According to HSE06 on r²SCAN geometries, an O atom (bonded to 1 In, 1 Ga and 1 Zn; to 1 In, 1 Ga and 2 Zn without the defect; 2.83 Å from the defect) at an O vacancy holding one H (charge +1; as H on metal; the missing O was bonded to 1 In and 2 Zn; nearest metals Zn at 1.5 Å, Zn at 1.6 Å, In at 2.5 Å, Ga at 2.9 Å and Zn at 3.4 Å) in a-InGaZnO4 (low density, 5.53 g/cc) (remark: such values missed their lab check; a learned potential made the glass; the sign means little, as η is near 1) has an oxygen-17 quadrupolar coupling C_Q of 3.43 MHz. At the DFT-r2SCAN level, an O atom (bonded to 1 In and 2 Ga; 3.64 Å from the defect) at an O vacancy holding one H (charge -1; as H on metal; the missing O was bonded to 3 Ga; nearest metals Ga at 1.6 Å, Ga at 1.8 Å, Ga at 2.1 Å, Ga at 3.4 Å and Ga at 3.6 Å) in amorphous In-Ga-Zn oxide (In:Ga:Zn = 1:3:2) (remark: such values missed their lab check; a learned potential made the glass; metals trap two of the electrons, and in HSE06 such forms are almost never as stable as charge +1) shows an oxygen-17 quadrupolar coupling C_Q of 2.33 MHz and an EFG asymmetry parameter η of 0.39. According to r²SCAN with semicore states, an O atom (bonded to 1 In and 3 Zn at 1.96 to 2.35 Å) in amorphous In-Ga-Zn-O (In:Ga:Zn = 4:1:1) (quenched sample no. 3, free of defects) (remark: such values missed their lab check; a learned potential made the glass) has an oxygen-17 quadrupolar coupling C_Q of 1.74 MHz. At the LAK on r²SCAN geometries level, an O atom (bonded to 3 In and 1 Ga; 2.74 Å from the defect) at interstitial H (charge -1; as a hydroxyl; nearest metals Zn at 2.3 Å, In at 2.6 Å, In at 2.7 Å, In at 3.0 Å and In at 3.0 Å) in amorphous In-Ga-Zn-O (In:Ga:Zn = 2:1:1) (remark: such values missed their lab check; a learned potential made the glass; it may ionize in a larger cell; metals trap two of the electrons, and in HSE06 such forms are almost never as stable as charge +1) shows an oxygen-17 quadrupolar coupling C_Q of 1.21 MHz. At the DFT-r2SCAN level, an O atom (bonded to 3 In and 1 Zn at 2.08 to 2.27 Å) in amorphous indium zinc oxide with an atomic In:Zn ratio of 5:1 (quenched sample no. 2, free of defects) (remark: such values missed their lab check; a learned potential made the glass) shows an oxygen-17 quadrupolar coupling C_Q of -2.04 MHz and an EFG asymmetry parameter η of 0.47. According to r²SCAN with semicore states, an O atom (bonded to 2 In and 1 Ga at 1.86 to 2.13 Å) in amorphous In-Ga-Zn-O (In:Ga:Zn = 4:2:3) (quenched sample no. 5, free of defects) (remark: such values missed their lab check; a learned potential made the glass) has an oxygen-17 quadrupolar coupling C_Q of 4.93 MHz. At the LAK on r²SCAN geometries level, an O atom (bonded to 4 In; 2.78 Å from the defect) at interstitial H (charge +1; as a hydroxyl; nearest metals In at 2.5 Å, In at 2.6 Å, In at 2.7 Å, In at 2.7 Å and In at 2.7 Å) in amorphous In2O3 (remark: such values missed their lab check; a learned potential made the glass) shows an oxygen-17 quadrupolar coupling C_Q of -2.63 MHz. According to HSE06 on r²SCAN geometries, an O atom (bonded to 1 In, 1 Ga and 1 Zn; 2.60 Å from the defect) at interstitial H (charge -1; as H on metal; nearest metals Zn at 1.6 Å, Zn at 1.7 Å, Ga at 3.1 Å, In at 3.3 Å and In at 3.3 Å) in amorphous In-Ga-Zn-O (In:Ga:Zn = 3:1:2) (remark: such values missed their lab check; a learned potential made the glass; usually not the lowest form at this charge) has an oxygen-17 quadrupolar coupling C_Q of 4.81 MHz. At the HSE06 on r²SCAN geometries level, an O atom (bonded to 4 In at 2.12 to 2.50 Å) in amorphous In-Ga oxide (In:Ga = 3:1) (defect-free, quenched sample 3) (remark: such values missed their lab check; a learned potential made the glass) shows an oxygen-17 quadrupolar coupling C_Q of 3.19 MHz.